Calculations on Pbca-HfO₂ (antipolar orthorhombic polymorph) (fully relaxed cell) with r2SCAN+rVV10 yield an effective CN of Hf of 6.9, a mean bond length around Hf of 2.134 Å, an effective CN of O of 3.5 and a mean bond length around O of 2.132 Å. Calculations on the reaction MnBr(CO)₃(g) + e⁻ → MnBr(CO)₂(g) + CO⁺(g) + 2e⁻ with PBE0-D3(BJ)//ωB97X-D3(BJ) (remark: not checked against measurements) yield a thermodynamic threshold (T = 0 K) of 14.73 eV. Calculations on the elementary step Mo(NH₂)I₄* → Mo(HI)(NH)I₃* on β-Mo₂N(001) with Mo/N termination with r2SCAN+rVV10//rev-vdW-DF2 (remark: this method puts whole depositions too far uphill; the program warned about an electronic state) yield a surface reaction energy ΔE, each adsorbate in its own cell of 1.81 eV. With PBEsol, we obtain for a (111) superlattice of perovskite SrTiO3 and LaScO3 (2 and 2 cation planes in turn, stress-free, space group P1, pseudocubic axes a ≤ b ≤ c) (remark: the same calculation in r2SCAN+rVV10 missed its lab check; the cell is polar, so this may be a frozen ferroelectric's response; omits the quantum motion that keeps real SrTiO3 non-polar) a soft-mode wavenumber along a of 146 cm^-1, a soft-mode wavenumber along b of 147 cm^-1, a soft-mode frequency along the c axis of 151 cm^-1, a relative contribution of the soft mode to the lattice dielectric constant along a of 0.29, a relative weight of the soft mode in the phonon part of the permittivity (E ∥ b) of 0.10 and a Δε_soft/ε_ion along c of 0.17.